Calculated properties

Formula; Symmetry; Case; Method; Remark; Result
Y-Co-Al compound YCoAl2; Cmcm; -; PBEsol+DMFT; -; "largest lasting magnetic moment of any d shell in the paramagnetic regime 0.130 μB; highest instantaneous on-site magnetic moment of the d electrons 1.368 μB; m*/m_band 1.156"
sodium lutetium ruthenium hydride NaLuRuH6; F-43m; [110], [001] shear strain component = +2.25%; PBEsol+DMFT; -; "largest lasting magnetic moment of any d shell in the paramagnetic regime 0.000 μB; highest instantaneous on-site magnetic moment of the d electrons 1.280 μB"
sodium iron titanium sulfide NaFeTiS4; Cm; at a pressure of 2.5 GPa; PBEsol+DMFT; -; "largest lasting magnetic moment of any d shell in the paramagnetic regime 0.851 μB; highest instantaneous on-site magnetic moment of the d electrons 1.691 μB; m*/m_band 2.261"
MgTiIrIn; F-43m; -; PBEsol+DMFT; -; "largest lasting magnetic moment of any d shell in the paramagnetic regime 0.000 μB; highest instantaneous on-site magnetic moment of the d electrons 1.644 μB"
B2FeO6Y; R-3; -; PBEsol+DMFT; not the ground state; "largest lasting magnetic moment of any d shell in the paramagnetic regime 4.732 μB; highest instantaneous on-site magnetic moment of the d electrons 4.756 μB"
sodium molybdenum aluminum fluoride NaMoAl2F6; Fm-3m; at the lattice parameters of NaMoTl2F6; PBEsol+DMFT; -; "largest lasting magnetic moment of any d shell in the paramagnetic regime 2.853 μB; highest instantaneous on-site magnetic moment of the d electrons 2.950 μB"
PdTe (palladium monotelluride); Cmcm; -; PBEsol+DMFT; -; "largest lasting magnetic moment of any d shell in the paramagnetic regime 0.018 μB; highest instantaneous on-site magnetic moment of the d electrons 0.758 μB; m*/m_band 1.032"
Zr-V-Ta compound Zr2VTa; R-3m; -; PBEsol+DMFT; not the ground state; "largest lasting magnetic moment of any d shell in the paramagnetic regime 1.923 μB; highest instantaneous on-site magnetic moment of the d electrons 2.569 μB"
Zn2Mn2S3Te; Pm; -; PBEsol+DMFT; -; "largest lasting magnetic moment of any d shell in the paramagnetic regime 4.746 μB; highest instantaneous on-site magnetic moment of the d electrons 4.773 μB"
molybdenum ruthenium iridium oxide MoRuIrO6; P3m1; -0.5% isotropic strain within the (0001) plane; PBEsol+DMFT; -; "largest lasting magnetic moment of any d shell in the paramagnetic regime 1.820 μB; highest instantaneous on-site magnetic moment of the d electrons 2.162 μB"
Mn-Pd compound MnPd5; P4/mmm; -; PBEsol+DMFT; not the ground state; "largest lasting magnetic moment of any d shell in the paramagnetic regime 4.050 μB; highest instantaneous on-site magnetic moment of the d electrons 4.136 μB"
InVO2; R-3m; +3% shear strain between [0001] and [1-100]; PBEsol+DMFT; -; "largest lasting magnetic moment of any d shell in the paramagnetic regime 1.902 μB; highest instantaneous on-site magnetic moment of the d electrons 2.137 μB"
Mn-Pt compound MnPt2; Immm; -; PBEsol+DMFT; not the ground state; "largest lasting magnetic moment of any d shell in the paramagnetic regime 3.808 μB; highest instantaneous on-site magnetic moment of the d electrons 3.937 μB"
Ru2Co; C2/c; -; PBEsol+DMFT; -; "largest lasting magnetic moment of any d shell in the paramagnetic regime 0.396 μB; highest instantaneous on-site magnetic moment of the d electrons 1.574 μB; m*/m_band 1.482"
lutetium manganese nickel germanide LuMnNiGe2; I-4m2; -; PBEsol+DMFT; -; "largest lasting magnetic moment of any d shell in the paramagnetic regime 2.057 μB; highest instantaneous on-site magnetic moment of the d electrons 2.670 μB"
Ca2CuO3 (dicalcium cuprate); Immm; +1.5% axial strain in the [001] direction; PBEsol+DMFT; -; "largest lasting magnetic moment of any d shell in the paramagnetic regime 0.758 μB; highest instantaneous on-site magnetic moment of the d electrons 0.908 μB"